- adsorbed AlF3 on Al-terminated Ni2Al3(10-11): optB88-vdW//rev-vdW-DF2 (remark: the same calculation in rev-vdW-DF2 missed its lab check on binding energies) harmonic free energy of adsorption at 10 Pa (200 °C) -1.42 eV, harmonic free energy of adsorption at 10 Pa (300 °C) -1.17 eV, harmonic free energy of adsorption at 10 Pa (400 °C) -0.92 eV
- bilayer of GaSe-type Ga2SSe (S-Ga-Ga-Se from the bottom) on H-MoTe2 in AbA CbbC stacking, stacking listed bottom to top, anions in uppercase, layers strained to a common in-plane lattice constant: rev-vdW-DF2 (remark: not checked against measurements; sensitive to the choice of valence shells) energy relative to AbA BaaB stacking 8.99 meV per unit cell, interlayer spacing between the facing atomic planes 3.306 Å
- reaction MoO(EtCp)* → Mo(EtCp)* + O* on Mo(110): harmonic transition-state theory on r2SCAN+rVV10//rev-vdW-DF2 (remark: the same calculation in rev-vdW-DF2 missed its lab check on barriers; an adsorbate's ring lies on the surface, and has nearly left its metal) log10 of the backward rate constant in s⁻¹ (300 °C, per site at unit coverages) 5.1
- clean m-HfO2(001), Al atom (bonded to 2 C and Cl, and to O of the surface) of intact adsorbed AlMe2Cl, at a coverage of 0.95/nm²: HSE06 ΔSCF on r2SCAN+rVV10 geometries (remark: not checked against measurements; the surface is metastable, as it has a lower form; a bond of the surface opens) core-level Al 2p3/2 binding-energy shift (relative to Al bonded to 2 C and Cl in gaseous AlMe2Cl) -1.87 eV
- polar o-HfO2 co-doped on the cation sublattice with Ba (3.12%) and W (3.12%), zero stress, one Hf30BaWO64 special quasirandom structure (SQS): r2SCAN+rVV10 mean Bader charge of Ba 1.54 e, mean Bader charge of Hf 2.73 e, mean Bader charge of W 3.13 e, mean Bader charge of O -1.35 e
- non-crystalline SiO2 carrying 4.1 Si-CH3 terminations per nm² of surface, O atom (in a molecule with no bond to the surface; bonded to C and Si; one of 3 alike) of intact adsorbed (3-aminopropyl)triethoxysilane, at a coverage of 0.69/nm²: PBEsol ΔSCF on r2SCAN+rVV10 geometries (remark: not checked against measurements; one small patch, and a learned potential made the glass) core-level O 1s binding-energy shift (relative to O bonded to C and Si in gaseous APTES) -0.40 eV
- monoclinic zirconium oxide (P2_1/c), Pt_Zr center, charge +1, spin 1/2, about C1 symmetry, nucleus: Zr with 7 O at 2.03 to 2.38 Å, 2.38 Å from the atom with the most spin: PBEsol on HSE06 geometries (remark: hardly checked against measurements for such a metal; the isotropic part is numerically unsure by about 3 MHz; the isotropic part lacks core polarization) isotropic ⁹¹Zr hyperfine coupling a 3.91 MHz
- moly disilicide (I4/mmm), Mn dissolved, chemical-potential range limited by precipitation of the pure elements or by vacancies forming spontaneously, without other compounds as competing phases: optB86b-vdW on r2SCAN geometries (remark: not checked against measurements; may not be converged with the cell's size; this route is in doubt) equilibrium activation energy of diffusion as an interstitial, from its most stable site (Mo-rich) 5.44 eV, equilibrium activation energy of diffusion as an interstitial, from its most stable site (Si-rich) 6.82 eV
- amorphous In-Ga-Zn-O (In:Ga:Zn = 3:2:1), O atom (bonded to 1 In, 1 Ga and 2 Zn; 2.83 Å from the defect) at interstitial H (charge -1; as H on metal; nearest metals Zn at 1.7 Å, Zn at 1.8 Å, Ga at 3.1 Å, Zn at 3.1 Å and Ga at 3.2 Å): r2SCAN meta-GGA (remark: such values missed their lab check; a learned potential made the glass; usually not the lowest form at this charge) quadrupole coupling C_Q of ¹⁷O -4.37 MHz, field-gradient asymmetry η 0.34
- amorphous In-Ga-Zn-O (In:Ga:Zn = 1:1:2), In atom (neighbours O at 2.04, 2.05, 2.07 and 2.14 Å; nearest metal Zn at 3.03 Å; 2.16 Å from the defect) at an O vacancy (charge +2; the missing O was bonded to 1 In, 1 Ga and 1 Zn; nearest metals In at 2.2 Å, Ga at 2.3 Å, Zn at 2.4 Å, Zn at 3.2 Å and Zn at 3.3 Å): HSE06 ΔSCF on r2SCAN geometries (remark: not checked against measurements; a learned potential made the glass; without the cell's charged background, about 0.2 eV higher per unit of positive charge) core-level In 3d binding-energy shift (relative to its element's mean in the defect-free film) 0.94 eV
- O diffusion along the coincidence interface of Al(111) with Ti-terminated TiN(111), matched at 13:12 surface cells, rotated by 16.1°, TiN strained by -1.7% and -1.7%: DFT (PBEsol) (remark: the same calculation in r2SCAN missed its lab check; an idealized interface) migration barrier of the interstitial O (along [-101]) 0.95 eV, migration barrier of the interstitial O (along [1-21]) 0.95 eV
- hexagonal wurtzite-phase CdS, space group P6₃mc (No. 186), with Br on 6.25% of the S sites (1.2×10^21 cm^-3), periodically repeated neutral impurity, at the pure host's r2SCAN+rVV10 lattice constants, SOC not included: TASK on r2SCAN geometries (remark: not checked against measurements) dopant scattering potential for electrons (rms matrix element times cell volume, between states 0.47 Å⁻¹ apart and 0.85 eV from the band edge) 73 eV Å³
- (0001)-oriented β-Si3N4 with 6.0 NH2 and 6.0 NH surface species per nm², band of the antisymmetric deformation of CH3 bonded to N (mixed with the antisymmetric deformation of CH3 bonded to C; 4 modes per cell) at the reacting site after the step N-H* + Mo(NtBu)2(NMe2)2 → N-Mo(NtBu)2(NMe2)* + HNMe2, supercell cross-section 1.5 nm²: r2SCAN+rVV10 (remark: not checked against measurements; the product may have lower forms) infrared intensity (per cell, field normal to the surface) 7.0 km/mol
- 4H-carborundum, Al_C center, 4H, Al_C(h), off-center and interstitial-plus-vacancy-like, charge +4, 1 unpaired electron, [Al_C] = 1e20 cm⁻³, free-carrier scattering not included: PBEsol (partly with r2SCAN force constants) + T-matrix and Boltzmann transport (remark: the same calculation in r2SCAN missed its lab check on dopants that give free carriers; the defect's scattering is probably a little low; leaves out scattering by the defect's spin or reorientation; rough, as its electronic state depends on the k-points; sensitive to a small gap between the defect's levels) mean phonon-defect scattering rate from the force-constant change alone (2 THz) 2.6 ns⁻¹, mean phonon-defect scattering rate from the force-constant change alone (3 THz) 21 ns⁻¹, mean phonon-defect scattering rate from the force-constant change alone (4 THz) 140 ns⁻¹, mean phonon-defect scattering rate from the force-constant change alone (6 THz) 350 ns⁻¹, mean phonon-defect scattering rate from the force-constant change alone (8 THz) 180 ns⁻¹, mean phonon-defect scattering rate from the force-constant change alone (12 THz) 200 ns⁻¹
- amorphous In-Ga-Zn oxide (In:Ga:Zn = 1:3:6), O atom (neighbours Ga at 1.94 Å (which has 5 O), Zn at 2.04 Å (4 O), Zn at 2.19 Å (4 O), Zn at 2.22 Å (5 O)), defect-free, quenched sample 5, 1 eV broadening, energy scale calibrated to ZnO's measured peak: r2SCAN with half a core hole (remark: such values missed their lab check; a learned potential made the glass) onset of the O K-edge absorption (where the cross-section reaches 0.25 Mb) 531.44 eV, centroid of the O K-edge absorption (over 528 to 548 eV) 538.56 eV, peak energy of the O K-edge absorption (1st of 3 peaks) 534.0 eV, peak energy of the O K-edge absorption (2nd of 3 peaks) 537.6 eV, peak energy of the O K-edge absorption (3rd of 3 peaks) 545.5 eV
- amorphous In-Zn oxide (In:Zn = 1:5), O atom (bonded to 1 In and 3 Zn; 2.90 Å from the defect) at interstitial H (charge -1; as H on metal; nearest metals Zn at 1.6 Å, Zn at 1.7 Å, Zn at 2.4 Å, Zn at 2.5 Å and In at 3.1 Å): LAK on r2SCAN geometries (remark: such values missed their lab check; a learned potential made the glass; usually not the lowest form at this charge) quadrupole coupling C_Q of ¹⁷O -2.03 MHz